Simulation summary

We ran r²SCAN+rVV10 shifted to the HSE06 gap on Cr(C₃H₆O)₂(SCN)₂ (P1̄) and found that its computed blueshift of the absorption onset from the bandgap is 0.08 eV, its threshold energy for direct absorption of 10 per micrometer is 3.46 eV, its α_dir(589 nm) is 0.00 per μm and its ideal PCE at 0.5 μm absorber thickness (direct transitions only) is 7.5 %.
When NdCo4B4 (P42/n) is calculated with r2SCAN meta-GGA, the 5d orbital population per Nd atom (occupied states) is 2.2, the mean energy of the filled neodymium 5d states measured from the Fermi level is -3.70 eV, the 3d orbital population per Co atom (occupied states) is 7.8, the mean energy of the filled cobalt 3d states measured from the Fermi level is -2.45 eV, the 2p orbital population per B atom (occupied states) is 2.6 and the mean energy of the filled boron 2p states measured from the Fermi level is -4.40 eV.